DFT results

We ran DD-PBE0 on N_O in a-InGaZnO4 (O site originally coordinated by Ga (1.86 Å), Zn (1.97 Å) and In (2.21 Å)) (remark: a learned potential made the glass; not checked against measurements, and a related check on crystals missed; one site in one model) and found that its E_CBM - E(-1/+1) is 1.10 eV and its E(-1/+1) - E_VBM is 2.50 eV.